DFT results

Calculations on substitutional Cr on the Sn site (CrSn) in α-tin(II) oxide [#129] (in the growth that favours it most, with chemical potentials relative to the elements of -1.87 eV for Cr and 0 eV for Sn) with r2SCAN+rVV10 with HSE06 band edges (remark: an unsure finite-size correction; not checked against measurements) yield a formation energy with Fermi level at valence band top (charge 0) of 1.43 eV and a formation energy with Fermi level in mid gap of 1.43 eV.
Calculations on the reaction Mo((CH3)3CN)2Cl2(g) + 2 Zn(C2H5)2(g) → Mo(s) + 2 Zn(C2H5)Cl(g) + 2 CH3C(CH2)CH3(g) + 2 C2H4(g) + 2 H2(g) + N2(g) with ωB97M-V with measured sublimation enthalpies (remark: this method missed its lab check) yield a reaction enthalpy at 298 K of 0.28 eV.
Calculations on GeH3-SiH3 (SiGe cluster model) + H2O at TS1 of aqueous Ge-Si bond cleavage (3 further explicit waters, in pure water, direct path with no adduct; at this point: Ge-O forms and Ge-Si breaks) with B3LYP-D4/C-PCM yield a Ge-Si distance (bond to the leaving group) of 3.428 Å, a magnitude of the imaginary frequency of 217 cm-1, a Ge-O distance (forming bond) of 1.959 Å and an angle between the forming bond and the bond to the leaving group of 169 degrees.
Calculations on gaseous SiMe2(CF3) (name: dimethyl(trifluoromethyl)silicon) with CCSD(T)//ωB97X-D3(BJ) yield an adiabatic electron affinity of 1.79 eV.
Calculations on an O atom (bonded to 4 In; 2.96 Å from the defect) at interstitial H (charge -1; as H on metal; nearest metals In at 1.8 Å, Ga at 2.3 Å, Ga at 2.9 Å, In at 3.0 Å and Ga at 3.2 Å) in a-InGaO (In:Ga = 1:1) with r2SCAN (remark: such values missed their lab check; a learned potential made the glass; usually not the lowest form at this charge) yield a quadrupole coupling C_Q of ¹⁷O of -3.58 MHz and a field-gradient asymmetry η of 0.53.
With r2SCAN+rVV10, we obtain for the initially bare monoclinic HfO2 (-111) surface at a HBr coverage of 3.1 nm⁻² (1.31 nm² cell) (remark: a rebuilt layer, which a real surface needn't reach; from a provisional projection) a mean ICOHP of the intact back bonds to Hf before the modification (surface O bonded to 1 H of the added atoms) of -7.00 eV and a mean ICOHP of the intact back bonds to Hf after the modification (surface O bonded to 1 H of the added atoms) of -4.47 eV.
Calculations on acid attack by aqueous H3O⁺ on the silicon nitride model cluster Si(NH2)F2-NH2 with hydrolysis of its Si–N bond (3 further explicit waters, etchant at 1 mol/L, associative path) with DLPNO-CCSD(T)/CBS//B3LYP-D4 plus ωB97M-V/SMD solvation (remark: this method missed its lab check; in ωB97M-V/SMD it lies below a neighboring minimum, so is no barrier from that side) yield a Gibbs energy of the third transition state relative to the separated reactants (H transfer, 25 °C) of -25.5 kJ/mol.
Calculations on substitutional Se on the O site (SeO) in monoclinic InGaZnO4 (indium gallium zinc oxide) [#10] (Ga and Zn ordered in rows, charge +3, spin 1/2, on the O site with 1 Ga and 3 In at a mean 2.15 Å, about C1 symmetry) with r2SCAN on HSE06 geometries (remark: this charge is never the stable one) yield a net spin on all the Ga atoms of 0.01 electrons, a net spin on all the In atoms of 0.04 electrons, a net spin on all the O atoms of 0.50 electrons, a net spin on all the Se atoms of 0.44 electrons and a net spin on all the Zn atoms of 0.00 electrons.